According to r2SCAN, Nb2Mo2Co3 (P3m1) has a bulk modulus B_0 of 248 GPa.
At the WC level, the (100) surface of SrScSn intermetallic (P4/nmm) (7.2 Å thick layer) shows a density of electronic states g(E) within roughly 0.2 eV on either side of the Fermi level of 1.484 states/eV per atom.